compound & symmetry & case & method & result \\
\hline
niobium trisulfide-I & - & missing S atom (v_S), 2i position, fractional coordinates 0.38, 0.38, 0.19 & r2SCAN+rVV10 with HSE06 band edges & zero-phonon line (ZPL) for electron capture at q = +1 0.71 eV; structural relaxation energy after a defect of charge +1 captures an electron 0.28 eV; average phonon energy for electron capture in charge state +1 26 meV; lower bound on the HR factor for electron capture at charge +1 10.8; classical ΔE_b for nonradiative electron capture at charge +1 0.16 eV; emission peak energy for radiative electron capture in charge state +1 0.43 eV \\
yttrium indium oxide (YInO3) & Pnma & (001) face, O termination above 2 O and Y, from the bulk band edges & r2SCAN & E_vac − E_CBM 2.36 eV \\